First-principles data

[harmonic transition-state theory on r²SCAN+rVV10//rev-vdW-DF2] reaction TiCpCl3* → TiCpCl2* + Cl* on Al-terminated Al3Ti(110) precovered with 17.1 Al per nm², surface cell area 1.4 nm² (remark: the same calculation in rev-vdW-DF2 missed its lab check on clean surfaces' barriers; the path may rise further; only an estimate, as no saddle converged; may be too fast, as any rise to the separated fragments isn't counted): lg(k_fwd/s⁻¹) at 200 °C = 11.0, lg(k_fwd/s⁻¹) at 300 °C = 11.2, lg(k_fwd/s⁻¹) at 400 °C = 11.4, reactive sticking coefficient at 300 °C (log10) = 0.0
[harmonic transition-state theory on optB88-vdW//rev-vdW-DF2] surface reaction Si3H8(a) → SiH3SiH2SiH2(a) + H(a) on the Si termination of NbSi2(10-12) in the presence of 13.7 preadsorbed Si atoms per nm², surface cell area 1.53 nm² (remark: the same calculation in rev-vdW-DF2 missed its lab check on clean surfaces' barriers; the layer has a lower arrangement that the search missed): lg(k_fwd/s⁻¹) at 200 °C = 4.2, lg(k_fwd/s⁻¹) at 300 °C = 5.5, lg(k_fwd/s⁻¹) at 400 °C = 6.4, log10 of the reverse rate coefficient in s⁻¹ per surface site at 300 °C, for unit coverages of the reacting species = -2.0, reactive sticking coefficient at 300 °C (log10) = -4.9
[harmonic transition-state theory on r²SCAN+rVV10//rev-vdW-DF2] RuCl4(ads) → RuCl3(ads) + Cl(ads) on Ru(0001) at a B precoverage of 23.6 nm⁻², surface cell area 1.02 nm² (remark: the same calculation in rev-vdW-DF2 missed its lab check on clean surfaces' barriers; the surface itself rearranges; a bond is so stretched that an adsorbate may be little more than its pieces; an adsorbed state may be short-lived; the layer has a lower arrangement that the search missed; the barrier may be far too high, as the path may not begin at the reactant's lowest pose; the layer rearranges into a higher form than its reference, and a lower one may exist; the search may have missed a lower arrangement of the layer; may be too fast, as any rise to the separated fragments isn't counted; may be bound too weakly, as this method favours another spin): lg(k_fwd/s⁻¹) at 200 °C = 6.9, lg(k_fwd/s⁻¹) at 300 °C = 7.9, lg(k_fwd/s⁻¹) at 400 °C = 8.6
[harmonic transition-state theory on r²SCAN+rVV10//rev-vdW-DF2] splitting of surface-bound Ru(CH3CH(CH2)CH3)F4 into RuF4 and CH3CH(CH2)CH3 adsorbates on the aluminum/ruthenium-terminated (110) face of RuAl (remark: the same calculation in rev-vdW-DF2 missed its lab check on barriers; the slab's lower magnetic state isn't used): lg(k_fwd/s⁻¹) at 200 °C = -4.1, lg(k_fwd/s⁻¹) at 300 °C = -1.3, lg(k_fwd/s⁻¹) at 400 °C = 0.7